Simulation summary

1. In2WO4 in C2: r2SCAN+rVV10 crystallographic density Dx 6.08 g/cc, energy relative to the most stable decomposition products 153 meV atom⁻¹, cohesion energy 5.26 eV per atom
2. In1 Na1 Te2 in I4/mcm: DFT (r2SCAN) crystallographic density Dx 5.13 g/cc, energy relative to the most stable decomposition products 7 meV atom⁻¹, cohesion energy 2.75 eV per atom
3. Cl3 Ga7 H3 P7 in C2/m: r2SCAN+rVV10 shear modulus 18 GPa, Young's modulus 46 GPa
4. In2 Si3 Te1 Ti1 Zr1 in Cmcm: r2SCAN+rVV10 weighted surface energy γ̄ (Wulff shape) 0.66 J/m^2, largest {hkl} Wulff area fraction 63 %, flatness of the crystal's equilibrium form 3.18, elongation of the equilibrium crystal shape 1.05, sphericity of the Wulff shape 0.72, nanoparticle formation energy (size 5 nm) -0.397 eV per atom
5. Ni1 Si4 Te2 Th2 in I4/mmm: DFT (r2SCAN) E_f -0.70 eV per atom
6. CaPd2Ga2 in Fddd, (100) surface: DFT (r2SCAN) surface energy 0.91 J/m^2
7. Nd2Co2Al in P4/mbm: DFT (r2SCAN) bulk modulus B 59 GPa
8. As1 Hf4 N4 Te1(111) surface in P2/m: DFT (r2SCAN) surface energy 1.00 J/m^2
9. Ga1 Pd2 Ta1(110) surface in Fm3̄m: DFT (r2SCAN) WF 4.59 eV
10. Al1 B1 Cu2 S4 in I4̄: DFT (r2SCAN) electron band mass 0.48 m₀
11. Ag7Cu8Al16S32Br in Cmm2: DFT (r2SCAN) calculated Eg 1.72 eV
12. K2 Mo1 O4 in Fd3̄m: r2SCAN+U+rVV10 net spin moment 0.00 μB per atom
13. In1 O4 P1 in Pnma: DFT (r2SCAN) E_f -2.24 eV per atom
14. Ge1 Si3 Ti2 in C2: DFT (r2SCAN) (remark: −1.76 eV and −1.44 eV on other faces) CO adsorption energy (r2SCAN) -1.74 eV
15. Ga3 In2 Na5 O10 in P1̄: r2SCAN+rVV10 mean atomic volume 11.0 Å3/atom
16. Au1 Ga1 Te2 in I4̄2d: hybrid DFT (HSE06) calculated lowest direct bandgap 0.25 eV